First-principles data

Crystal & Space group & Method & Mean Bader effective charge Q$_{B}$ of Sm [e] & Mean Bader effective charge Q$_{B}$ of Co [e] & Mean Bader effective charge Q$_{B}$ of Ga [e] \\
\hline
Sm$_{2}$CoGa$_{8}$ & P4/mmm & DFT-r2SCAN & 1.28 & -0.54 & -0.25 \\